Q: What does r2SCAN+rVV10 with HSE06 band edges give for Ni(111) on top of YAlO3(100) (orthorhombic perovskite type)?
A: The n-type SBH is 3.34 eV.

Task: estimate the r2SCAN+rVV10 with HSE06 band edges result for Os(0001) on top of HfO2(210) (polar orthorhombic hafnia structure).
Answer: n-type SBH 2.88 eV

Q: What does r2SCAN+rVV10 with HSE06 band edges give for P6/mmm BaAg5(10-10) on Fm-3m NaCl(100) (remark: this method failed a lab check: a barrier's change between two metals on one substrate)?
A: The n-type SBH is 2.47 eV and the p-type SBH is 4.21 eV.

Q: What does r2SCAN with HSE06 band edges give for the WC/BeTe(001) contact (remark: this method failed a lab check: a barrier's change between two contacts on one III–V crystal; this method failed a lab check: a barrier's change between two nitrides or other such compounds on Si or Ge)?
A: The n-type SBH is 2.19 eV and the p-type SBH is 0.217 eV.

Q: What does r2SCAN+rVV10 with HSE06 band edges give for a film of LaB6(111) (Pm-3m) on CaF2(111) (Fm-3m) (remark: this method failed a lab check: a barrier's change between two metals on one substrate)?
A: The n-type SBH is 2.76 eV and the p-type SBH is 6.73 eV.

Q: What does r2SCAN+rVV10 with HSE06 band edges give for a film of RuO2(110) (P4_2/mnm) on Li2Te(110) (Fm-3m) (remark: this method failed a lab check: a barrier's change between two metals on one substrate)?
A: The n-type SBH is 2.72 eV and the p-type SBH is 0.198 eV.

Q: What does r2SCAN+rVV10 with HSE06 band edges give for a film of Al(100) (Fm-3m) on Lu2SiO5(10-1) (C2/c) (remark: this method failed a lab check: a barrier's change between two metals on one substrate)?
A: The n-type SBH is 1.47 eV and the p-type SBH is 5.05 eV.

Task: estimate the r2SCAN+rVV10 with HSE06 band edges result for a film of NiSb2(101) (Pnnm) on ZnSb2O6(100) (P4_2/mnm) (remark: this method failed a lab check: a barrier's change between two metals on one substrate).
Answer: n-type SBH -0.329 eV and p-type SBH 3.14 eV